First-principles data

The (130) facet of orthorhombic AgY4S2 (space group No. 63) was studied in r²SCAN, where its surface formation energy equals 0.90 J/m2.